bare Cu(111) surface, surface Cu atom (bonded to 9 Cu, and to N and 2 Si of the adsorbate; level with the adsorbate-free surface's top heavy atom) beside intact adsorbed trisilylamine, adsorbate coverage of 1.14 per nm² | PBEsol ΔSCF on r²SCAN+rVV10 geometries (remark: its lab check passed, but had no case like this) | BE(Cu 2p3/2) relative to the Fermi edge with single-line experimental calibration 932.82 eV | ΔE$_B$(Cu 2p3/2) relative to the substrate line 0.01 eV